Simulation summary

Compound & Symmetry & Case & Method & Remark & Result \\
\hline
Cd$_{2}$HgSe$_{3}$ & P2$_{1}$, No. 4 & neutral Se vacancy (site 2 of 3), 24-atom simulation cell, with respect to the elemental phases & GGA-PBEsol & - & defect formation enthalpy ΔH$_{f}$ 1.82 eV \\
Zr$_{6}$BiSb$_{2}$O$_{6}$ & Fmmm, No. 69 & - & GGA-PBEsol & doubtful: it relaxed to a cell whose proportions differ from the given one's by over 8% & formation energy per atom -2.35 eV atom⁻¹ \\
ScPd$_{6}$Pb$_{2}$ & P-62m, No. 189 & - & PET-OMAD-S (machine-learned potential) & - & elastic constant C$_{44}$ 25.63 GPa; isotropic Poisson ratio (VRH) 0.382; aggregate compressional wave velocity V$_{P}$ 3.788 km/s; polycrystalline shear wave velocity 1.654 km/s; Debye characteristic temperature from elastic data 215.5 K \\
Si3Ge2Sn & Cm & (010) surface, 4.0 Å film, hydrogen-capped & vdW-DF2 & doubtful: it includes the strain energy of another functional's geometry & surface energy referenced to the bulk and molecular H$_{2}$ 0.236 J/m2 \\
LaInZnTeSe$_{2}$ & Pm, No. 6 & - & HSE & - & polycrystalline shear wave velocity 1.542 km/s; Debye characteristic temperature from elastic data 158.9 K \\
Ru$_{2}$RhPt (1 1 0) surface & P4mm, No. 99 & d$_{slab}$ = 5.7 Å & BEEF-vdW & - & vacuum work function 5.24 eV \\
AgZn2AlTe4 & I-42m & Ga substituting for Al, 1 in 4 & N12 & - & theoretical largest energy gap near the Fermi level 1.030 eV; theoretical ε(lowest unoccupied) − ε(highest occupied) 1.030 eV \\
famatinite-type Cu$_{3}$AsSe$_{4}$ & - & Cd replacing Cu (site 1 of 2), x_Cd = 6.67% & DFT-LDA & doubtful: the average over energy may be far from the value at the Fermi level itself, and can even change the other way & density of states within about 0.4 eV of the Fermi energy 0.388 states/eV per atom \\
Cu$_{2}$Cr$_{3}$SbS$_{8}$ & R-3m, No. 166 & Fe replacing Cu, 1 in every 4 substituted & GGA-PBEsol & - & lattice parameter a 6.936 Å; lattice parameter c 17.58 Å; average distance from the dopant site to its 4 nearest neighbors 2.252 Å; relative variation of the volume per atom 0.936 % \\
WMoS2Te2 & Pm & - & HSE06+D3(BJ) & - & theoretical smallest direct gap 1.756 eV; optical transition energy (median) 4.361 eV \\
Ta3Nb4CN6 & I4mm & O substituting for N (site 3 of 6), 16.7% O & HSE12 & - & density of states within about 0.4 eV of the Fermi energy 0.294 states/eV per atom \\
K4CdBr6 & R-3c & neutral K vacancy (6-fold site), 44-atom cell, from the pure elements & r2SCAN+D3(BJ)-ATM & doubtful: it includes the strain energy of another functional's geometry & defect formation enthalpy ΔH$_{f}$ 5.13 eV \\